Calculations on gaseous B(PH3)⁺ (singlet, cation of: (phosphine)boron) with ωB97X-D3(BJ) yield a zero-point energy of 0.735 eV, a lowest harmonic wavenumber of 346 cm-1 and a highest harmonic wavenumber of 2550 cm-1.
With ωB97X-D3(BJ), we obtain for gaseous AlF3⁺ (doublet, cation of: aluminium trifluoride) a zero-point energy of 0.183 eV.
Calculations on gaseous Ru(CO)3(py)⁺ (doublet, cation of: tricarbonyl(pyridine)ruthenium) with ωB97X-D3(BJ) yield a zero-point energy of 3.193 eV.
With ωB97X-D3(BJ), we obtain for gaseous Sn(NH2)4⁻ (doublet, anion of: tetraamidotin) a zero-point energy of 2.682 eV.
Calculations on gaseous SiCl3(NHMe)⁺ (doublet, cation of: trichloro(methylamino)silane) with ωB97X-D3(BJ) yield a zero-point energy of 1.614 eV.
Calculations on gaseous CoF2(NH2) (name: amidodifluorocobalt) with ωB97X-D3(BJ) yield a zero-point energy of 0.782 eV, a lowest harmonic wavenumber of 124 cm-1 and a highest harmonic wavenumber of 3657 cm-1.
With ωB97X-D3(BJ), we obtain for gaseous HfCl2(OMe)2⁺ (doublet, cation of: dichlorodimethoxohafnium) a zero-point energy of 2.248 eV.
With ωB97X-D3(BJ), we obtain for gaseous EtSH⁺ (doublet, cation of: ethanethiol) a zero-point energy of 2.016 eV.
Calculations on gaseous Mo(NtBu)F2 (name: (tert-butylimido)difluoromolybdenum) with ωB97X-D3(BJ) yield a zero-point energy of 3.562 eV.
Calculations on gaseous Al(tBu)3⁺ (doublet, cation of: tris(tert-butyl)aluminium) with ωB97X-D3(BJ) yield a zero-point energy of 9.919 eV.
Calculations on gaseous TeO (name: tellurium monoxide) with ωB97X-D3(BJ) yield a zero-point energy of 0.055 eV and a harmonic wavenumber of 881 cm-1.
Calculations on gaseous InF⁺ (doublet, cation of: indium monofluoride) with ωB97X-D3(BJ) yield a zero-point energy of 0.038 eV and a harmonic wavenumber of 608 cm-1.
With ωB97X-D3(BJ), we obtain for gaseous InHCl⁻ (singlet, anion of: chlorohydridoindium) a zero-point energy of 0.124 eV.
Calculations on gaseous MoH2Cl4 (name: tetrachlorodihydridomolybdenum) with ωB97X-D3(BJ) (remark: the neutral has a lower form) yield a zero-point energy of 0.605 eV, a lowest harmonic wavenumber of 94 cm-1 and a highest harmonic wavenumber of 2196 cm-1.
With ωB97X-D3(BJ), we obtain for gaseous BeH2 (name: beryllium dihydride) a zero-point energy of 0.353 eV.
Calculations on gaseous MoFCl5 (name: pentachlorofluoromolybdenum) with ωB97X-D3(BJ) yield a zero-point energy of 0.250 eV, a lowest harmonic wavenumber of 57 cm-1 and a highest harmonic wavenumber of 667 cm-1.
Calculations on gaseous VOF3⁻ (doublet, anion of: trifluorooxovanadium) with ωB97X-D3(BJ) yield a zero-point energy of 0.236 eV, a lowest harmonic wavenumber of 72 cm-1 and a highest harmonic wavenumber of 1074 cm-1.
Calculations on gaseous B(NH2)3⁺ (doublet, cation of: triaminoborane) with ωB97X-D3(BJ) yield a zero-point energy of 2.253 eV.
With ωB97X-D3(BJ), we obtain for gaseous La(CF3)2⁺ (singlet, rearranged, cation of: bis(trifluoromethyl)lanthanum) a zero-point energy of 0.578 eV.
Calculations on gaseous IrCp(CO)(CNMe)⁻ (doublet, anion of: carbonyl(cyclopentadienyl)(methyl isocyanide)iridium) with ωB97X-D3(BJ) (remark: the ion is at best metastable) yield a zero-point energy of 3.766 eV.
With ωB97X-D3(BJ), we obtain for gaseous Os(OH)⁺ (quintet, cation of: hydroxoosmium) a zero-point energy of 0.325 eV.
With ωB97X-D3(BJ), we obtain for gaseous CFClBrI⁺ (doublet, cation of: bromochlorofluoroiodomethane) a zero-point energy of 0.272 eV, a lowest harmonic wavenumber of 151 cm-1 and a highest harmonic wavenumber of 1206 cm-1.
Calculations on gaseous Mg(NMe2)2⁺ (doublet, cation of: bis(dimethylamido)magnesium) with ωB97X-D3(BJ) yield a zero-point energy of 4.409 eV.
Calculations on gaseous CHF2Cl⁻ (doublet, in loosely held pieces, anion of: chlorodifluoromethane) with ωB97X-D3(BJ) yield a zero-point energy of 0.532 eV, a lowest harmonic wavenumber of 80 cm-1 and a highest harmonic wavenumber of 2919 cm-1.
Calculations on gaseous WCpH2 (name: (cyclopentadienyl)dihydridotungsten) with ωB97X-D3(BJ) (remark: a ground state's spin is unsure) yield a zero-point energy of 2.605 eV.
Calculations on gaseous ZrCl4(NCMe) (name: (acetonitrile)tetrachlorozirconium) with ωB97X-D3(BJ) yield a zero-point energy of 1.427 eV.
Calculations on gaseous MoEtCl4 (name: tetrachloro(ethyl)molybdenum) with ωB97X-D3(BJ) yield a zero-point energy of 1.948 eV.
With ωB97X-D3(BJ), we obtain for gaseous ScMe2⁺ (singlet, cation of: dimethylscandium) a zero-point energy of 1.833 eV.
With ωB97X-D3(BJ), we obtain for gaseous Zn(NH2)⁺ (singlet, cation of: amidozinc) a zero-point energy of 0.673 eV.
Calculations on gaseous InCl2(AsH3) (name: (arsine)dichloroindium) with ωB97X-D3(BJ) yield a zero-point energy of 0.721 eV, a lowest harmonic wavenumber of 36 cm-1 and a highest harmonic wavenumber of 2354 cm-1.
Calculations on gaseous WF2Cl4⁺ (doublet, cation of: tetrachlorodifluorotungsten) with ωB97X-D3(BJ) yield a zero-point energy of 0.290 eV, a lowest harmonic wavenumber of 68 cm-1 and a highest harmonic wavenumber of 744 cm-1.
Calculations on gaseous Ir(NMe2)3 (name: tris(dimethylamido)iridium) with ωB97X-D3(BJ) yield a zero-point energy of 6.741 eV.